Computed values

DFT-r2SCAN run on LiGdO2 (space group P21/c) finished: density = 5.99 g/cm³, cohesive energy = 5.88 eV/atom
r²SCAN+U run on MnCr2O5 (space group C2/c) finished: largest atomic moment = 2.56 μB, magnetisation = 0.00 T, lead of parallel spins over the best other order = -8.7 meV per magnetic atom